- Zr2Rh2InGa [Amm2, No. 38]: hybrid DFT (HSE06) (remark: doubtful: it includes the strain energy of another functional's geometry) mixing enthalpy with respect to P-6m2 ZrRhGa and P-6m2 ZrRhIn 24.63 meV/atom
- YScSb [P4/nmm], (100) surface, 8.6 Å film: MS-PBEl (remark: doubtful: it includes the strain energy of another functional's geometry) surface energy γ 1.16 J/m²
- BaAu3Si (11-20) [R3m, No. 160], 6.8 Å thick film: hybrid DFT (HSE06) (remark: doubtful: the cells may differ in a second way, such as a distortion that only some of them made, so their differences needn't come from the stated change) mean density of states in a window of roughly ±0.2 eV centred on EF 0.581 states/eV per atom
- Tl2HgSiTe4 [I-42m, No. 121]: vdW-DF-cx calculated largest spacing between adjacent energy levels near the Fermi level 0.595 eV, calculated E_LUMO − E_HOMO 0.595 eV
- Cs2Zn2STe2 (110) [C2/m, No. 12], 4.1 Å thick film: HISS+SOC ionization potential (IP) 4.82 eV
- Hf2Zr2S3O3 [Cm, No. 8]: MACE-MPA-0 (machine-learned potential) (remark: doubtful: the cell and its end members may not have kept one structure) mixing enthalpy with respect to C2/m HfZrS3 and C2/m HfZrO3 -8.421 meV/atom
- MgTi5 [P-6m2], (11-20) surface, 4.4 Å film: hybrid DFT (HSE06) mean density of states in a window of roughly ±0.2 eV centred on EF 0.620 states/eV per atom
- PdNiSn2 (10-10) [P-3m1, No. 164], 13.9 Å thick film: BEEF-vdW WF 4.39 eV
- In2CrTeO8 [Cmmm, No. 65]: MACE-MPA-0 (machine-learned potential) minimum optical phonon frequency ω_min at the Γ point (imaginary modes negative) 86.29 cm-1
- LaAu2ZnAl2 [C2/m, No. 12], Cd_Au center, 1/8 substitution: GAM mean density of states in a window of roughly ±0.4 eV centred on EF 0.510 states/eV per atom
- AgGa2AsSe2 (100) [I-4m2, No. 119], 4.0 Å thick film: hybrid DFT (HSE06) electron affinity (EA) 3.93 eV
- Li3In2 (10-11) [R-3m, No. 166], 7.8 Å thick film: DFT (r2SCAN) (remark: doubtful: it includes the strain energy of another functional's geometry) surface energy γ 0.71 J/m²
- SnPtO4 (100) [Cmmm, No. 65], 16.3 Å thick film: DFT-PBEsol surface energy γ 1.58 J/m²
- Y6AuAg5 [P2/m, No. 10]: PET-OMat-S (machine-learned potential) minimum optical phonon frequency ω_min at the Γ point (imaginary modes negative) 36.29 cm-1
- Ag3Zn3In [P63/m], (0001) surface, 9.3 Å film: hybrid DFT (HSE06) (remark: doubtful: it includes the strain energy of another functional's geometry) surface energy γ 0.70 J/m²
- Mg2Ru2Sn (100) [P4/mbm, No. 127], 9.9 Å thick film: r2SCAN+SOC mean density of states in a window of roughly ±0.2 eV centred on EF 0.812 states/eV per atom